Simulation summary

| crystal | space group | system | method | remark | result |
|---|---|---|---|---|---|
| HfSSe | P3m1 | sheet, 2 layers | DFT-LDA | - | calculated minimum vertical band gap 1.500 eV |
| ZnSiN2 (zinc silicon nitride) | R3m | (11-20) surface, film thickness 7.6 Å | GGA-PBE | - | surface energy 0.99 J/m² |
| Ni1 O3 P1 | C2/m | nanosheet, number of layers: 1 | DFT-LDA | not the ground state | max. atomic spin moment ms 1.507 Bohr magnetons |
| Ge1 Si1 Sn1 (11-20) surface | P3m1 | film thickness: 6.2 Å, termination: H | vdW-DF-cx | - | electron affinity χ 3.21 eV |
| sulvanite-type copper vanadium selenide | - | chlorine atom occupying a selenium lattice site, 1 out of 16 | MACE-MPA-0 (machine-learned potential) | - | substitution energy E_sub -0.06 eV |
| hafnium molybdenum arsenide HfMoAs4 | Cm | (010) surface, film thickness 10.1 Å | r2SCAN meta-GGA | - | work function 4.51 eV |
| C1 N1 Ta1 Ti1 | R3m | fluorine atom occupying a carbon lattice site, 1 out of 7 | r2SCAN meta-GGA | - | unit cell dimension a 3.097 Å; unit cell dimension c 15.23 Å; average distance from the impurity site to the 6 nearest atoms 2.409 Å; per-atom volume change ΔV/V0 1.377 % |
| zirconium copper silicide Zr3Cu4Si2 | P31m | - | GGA-PBE | - | unit cell dimension a 6.390 Å; unit cell dimension c 3.990 Å |
| zirconium platinum germanide ZrPtGe | F-43m | (110) surface, film thickness 10.8 Å | PET-OMat-S (machine-learned potential) | - | surface energy 1.76 J/m² |
| manganese nickel aluminum silicide MnNiAlSi | F-43m | - | MACE-MPA-0 (machine-learned potential) | - | longitudinal sound velocity vl (polycrystalline) 6.071 km s⁻¹; transverse wave speed cT in a polycrystalline solid 3.187 km s⁻¹; Debye temperature from elastic constants 470.9 K |
| VMnB2 | Amm2 | (010) surface, 9.0 Å film | MACE-MPA-0 (machine-learned potential) | - | surface energy 3.36 J/m² |
| CoNiSi4 | R-3m | (11-20) surface, 5.6 Å film | DFT-LDA | - | work function 5.10 eV |
| wurtzite SiGe | P63mc | (11-20) surface, 7.9 Å film, hydrogen-capped | GGA-PBE | - | surface energy referenced to the bulk and molecular H2 0.225 J/m² |
| intermetallic CsK2Na | P4/mmm | - | MACE-MPA-0 (machine-learned potential) | - | arithmetic mean of the Voigt and Reuss shear moduli 0.75 GPa; E_VRH 2.10 GPa; elastic modulus C11 3.79 GPa; elastic modulus C12 3.42 GPa; elastic modulus C13 3.91 GPa; elastic modulus C33 5.35 GPa |
| clausthalite (lead selenide) | - | neutral missing selenium atom, 32-atom supercell, Pb-rich conditions | DFT-LDA | - | formation energy E_f 1.19 eV |
| tetragonal SrC2 | I4/mmm | neutral C vacancy, 24-atom cell, C-rich | GGA-PBE | - | formation energy E_f 3.27 eV |